First-principles data

Ga4Au (Ccce) | r²SCAN | formation energy from the elements: -0.06 eV per atom
PbSnSSe (R3m) | MACE-MPA-0 (machine-learned potential) | formation energy from the elements: -0.48 eV per atom
NaO (sodium peroxide) (P4/mmm) | AM05 | formation energy from the elements: -0.68 eV per atom [experiment: Na2O2 (P-62m): formation enthalpy = -510.9 kJ/mol (298 K)]
Sn4S7Te (P3m1) | r2SCAN+D3(BJ) | formation energy from the elements: -0.49 eV per atom
Pt4GeSi3 (Cm) | PET-OMat-S (machine-learned potential) | formation energy from the elements: -0.61 eV per atom
GaYO3 (C2/m) | LDA (remark: doubtful: it includes the strain energy of another functional's geometry) | formation energy from the elements: -2.91 eV per atom
Zr3O (P6322) | SevenNet-l3i5 (machine-learned potential) | formation energy from the elements: -1.37 eV per atom
ordered In0.5Ga0.5As (P3m1) | PBEsol | formation energy from the elements: -0.22 eV per atom
Zr2HfS6 (P-3m1) | MACE-MPA-0 (machine-learned potential) | formation energy from the elements: -1.34 eV per atom
Ni2CaO3 (Immm) | PBE+U | formation energy from the elements: -1.88 eV per atom
W2MoTa (F-43m) | rev-vdW-DF2 | formation energy from the elements: -0.11 eV per atom
NbAlCr2Se6 (R3) | LAK (remark: doubtful: it includes the strain energy of another functional's geometry) | formation energy from the elements: -0.70 eV per atom